rev-vdW-DF2 run on amorphous SiO2 with a surface OH density of 4.1 nm⁻², band of the O-H stretch of weakly hydrogen-bonded OH bonded to Si (one mode per cell) at the reacting site after the step O-H* + O-Hf(NEtMe)3* → (O)2Hf(NEtMe)2* + HNEtMe (earlier: Hf(NEtMe)4 binds at O-H and loses NEtMe as HNEtMe), simulation cell of 1.5 nm² (remark: one small patch, and a learned potential made the glass; the product may have lower forms) finished: mean bond distance of the stretching bonds = 0.976 angstrom